Computed values

With DFT-r2SCAN, we obtain for a (111) slab of monoclinic Ni2Co5 (C2/m, no. 12) a specific surface energy of 2.6 J/m². With DFT-r2SCAN, we obtain for a (01-18) slab of rhombohedral ZrHf2SrN4 (R-3m, no. 166) a specific surface energy of 1.2 J/m². Calculations on a (3-2-12) slab of rhombohedral Be12BC7 (R-3, no. 148) with DFT-r2SCAN (remark: perhaps lowered by a distortion) yield a specific surface energy of 1.0 J/m². Calculations on a (10-1) slab of triclinic Pb5NaCs6Br18 (P-1, no. 2) with r²SCAN+rVV10 yield a specific surface energy of 0.3 J/m². With r²SCAN+rVV10, we obtain for a (103) slab of tetragonal ordered AlSb0.75As0.25 (I-42m, no. 121) (remark: may be polar) a specific surface energy of 1.0 J/m². With DFT-r2SCAN, we obtain for a (11-20) slab of hexagonal Y4SrSi3O13 (P63, no. 173) a specific surface energy of 1.3 J/m². Calculations on a (113) slab of tetragonal ZnRuNi6 (P4/mmm, no. 123) with DFT-r2SCAN yield a specific surface energy of 2.2 J/m². With DFT-r2SCAN, we obtain for the (001) surface of Sc8ThGe2S8 (Cmcm) a specific surface energy of 0.9 J/m². With r²SCAN+rVV10, we obtain for a (010) slab of orthorhombic rubidium pertechnetate (RbTcO4) (Pbcn, no. 60) a specific surface energy of 0.2 J/m². With DFT-PBEsol, we obtain for a (01-15) slab of rhombohedral Re5WSc3 (R-3m, no. 166) a specific surface energy of 3.0 J/m². With DFT-r2SCAN, we obtain for a (301) slab of orthorhombic AlInSr2O5 (Ima2, no. 46) a specific surface energy of 1.3 J/m². Calculations on a (101) slab of orthorhombic ThMg2S4 (Pnma, no. 62) with DFT-r2SCAN yield a specific surface energy of 0.7 J/m². Calculations on a (001) slab of orthorhombic Be4Ni3Co2Si2 (Immm, no. 71) with DFT-r2SCAN yield a specific surface energy of 2.4 J/m². With DFT-r2SCAN, we obtain for a (131) slab of orthorhombic Ca4Ga6O14 (Cmc21, no. 36) (remark: may be polar) a specific surface energy of 1.4 J/m². Calculations on a (100) slab of cubic Tc2VSb (Fm-3m, no. 225) with r²SCAN+rVV10 yield a specific surface energy of 2.5 J/m². With r²SCAN+U, we obtain for a (10-10) slab of 2H-copper(I) aluminate a specific surface energy of 1.1 J/m². Calculations on a (001) slab of orthorhombic RuNiLa (Imma, no. 74) with DFT-r2SCAN yield a specific surface energy of 1.4 J/m². With DFT-r2SCAN, we obtain for a (110) slab of cubic TaTiBa2O6 (Fm-3m, no. 225) a specific surface energy of 1.4 J/m². With DFT-r2SCAN, we obtain for a (11-20) slab of rhombohedral Cr3In2O12 (R-3, no. 148) (spin-paired calculation) a specific surface energy of 0.6 J/m². With DFT-r2SCAN, we obtain for a (221) slab of cubic Be4GeAs4 (P-43m, no. 215) (remark: perhaps lowered by a distortion) a specific surface energy of 0.6 J/m². Calculations on a (112) slab of tetragonal BeCu2GeS4 (I-42m, no. 121) with DFT-r2SCAN (remark: may be polar) yield a specific surface energy of 0.6 J/m². Calculations on a (010) slab of orthorhombic Cd2Rb2BrCl5 (Pmc21, no. 26) with r²SCAN+rVV10 (remark: perhaps lowered by a distortion) yield a specific surface energy of 0.3 J/m². Calculations on a (101) slab of tetragonal IrTbP (I41md, no. 109) with DFT-r2SCAN yield a specific surface energy of 1.5 J/m². With DFT-r2SCAN, we obtain for a (20-1) slab of triclinic WLiO2 (P-1, no. 2) a specific surface energy of 1.5 J/m². With DFT-r2SCAN, we obtain for a (110) slab of tetragonal AlZn2Hf (P4/mmm, no. 123) a specific surface energy of 1.9 J/m². With DFT-r2SCAN, we obtain for the (100) surface of Fe5Pd3 (C2/m) a specific surface energy of 1.9 J/m². With DFT-r2SCAN, we obtain for a (10-14) slab of rhombohedral Ti3Cu4O8 (R-3m, no. 166) a specific surface energy of 1.2 J/m². Calculations on the (0001) surface of Au3Zn (R-3m) with DFT-r2SCAN yield a specific surface energy of 0.8 J/m². Calculations on a (01-11) slab of trigonal HfMgAs2 (P-3m1, no. 164) with DFT-r2SCAN yield a specific surface energy of 0.9 J/m². Calculations on the (01-1) surface of Cu5O5N (P-1) with r²SCAN+U+rVV10 yield a specific surface energy of 1.4 J/m². With r²SCAN+rVV10, we obtain for the (110) surface of Mg5Sn3P6Te2 (I-43m) (remark: may be polar) a specific surface energy of 0.8 J/m². Calculations on a (101) slab of tetragonal CuCaN (P42/mmc, no. 131) with DFT-r2SCAN yield a specific surface energy of 1.3 J/m².